a threefold As with two Ga and one As neighbour, carrying a dangling bond, near the interface of Al₂O₃ on As-terminated GaAs(001) (1.6 Å into the GaAs from interface 2, the lower As-terminated (001) face of GaAs against Al2O3, total charge 0, reaction: As-H → H in one of that atom's back bonds) was studied in r²SCAN (remark: one path at one site in one model; the bonds that change differ from those named; not checked against measurements), where its energy of the transition state relative to the neutral passivated site alone equals 0.78 eV and its energy of the final state relative to the neutral passivated site alone equals -0.32 eV.